At the RPBE level, orthorhombic TaPd10Cu4 (Immm) shows a RPBE-calculated oxygen adsorption energy ΔE_O* of -0.57 eV, a DFT-RPBE OH adsorption energy of -0.93 eV and a ΔE_O* − ΔE_OH* from RPBE of 0.36 eV.
According to r²SCAN, Heusler ScPd2Sn (Fm-3m) has a formation energy per atom of -0.89 eV/atom.
At the r²SCAN level, cubic LiZrPt2 (Fm-3m) shows a crystallographic density Dx of 12.46 g cm⁻³, an atomization energy per atom of 5.60 eV/atom and an electronic density of states at the Fermi level N(EF) of 0.459 per eV per atom.
At the G0W0 from r2SCAN level, orthorhombic Rb2CdZn5O7 (Pmn21) (start: r²SCAN) shows a smallest vertical quasi-particle gap at the G₀W₀ level with an r²SCAN reference of 2.67 eV and a r2SCAN-based G0W0 direct–fundamental gap difference of 0.00 eV.
According to r²SCAN, hexagonal Ir2PtSn3 (P63/mcm) has a shear elastic modulus of 58 GPa and an elastic modulus (E) of 156 GPa.
According to RPBE, Rh4PdCu4Zn7Ge2 (P4/mmm) has a RPBE-calculated hydrogen adsorption energy ΔE_H* of -0.16 eV.
At the r²SCAN level, monoclinic Li7AlNb2O10 (P2/c) shows a crystallographic density Dx of 3.84 g cm⁻³, a signed distance to the hull of all other phases (positive above) of 41 meV/atom and an atomization energy per atom of 5.45 eV/atom.
According to r2SCAN+D4, monoclinic Bi6NbO8Cl7 (P21/m) has a crystallographic density Dx of 6.93 g cm⁻³ and a signed distance to the hull of all other phases (positive above) of 20 meV/atom.
According to r²SCAN, orthorhombic CaCd(AsO4)(OH) (Pnnm) has a net spin moment of 0.00 μB per atom.
According to r2SCAN+rVV10, the (10-12) hexagonal ArHgXe34 surface (P-6m2) has a surface energy σ of 0.07 J/m^2.
According to r2SCAN+rVV10, GeSeS (P21/c) has a net spin moment of 0.00 μB per atom.
At the PBEsol level, hexagonal VW3C4 (P63/mmc) shows a shear elastic modulus of 267 GPa and an elastic modulus (E) of 649 GPa.
At the RPBE level, the (112) tetragonal Sr10GaGe5 surface (I422) shows a RPBE-calculated carbon adsorption energy ΔE_C* of 2.88 eV.
According to r²SCAN, trigonal Na9Al7O14 (P-3m1) has a theoretical Eg of 0.00 eV.
At the RPBE level, the (010) surface of CoGa3 (Cmmm) (remark: on (010), nearest to Ga) shows an E_ads(dissociated CH4, adjacent fragments, RPBE) of 0.69 eV.
According to r2SCAN+rVV10, monoclinic GdCu8Cd3GaGe3Te4Se12 (Pm) has a signed distance to the hull of all other phases (positive above) of 55 meV/atom and an atomization energy per atom of 3.54 eV/atom.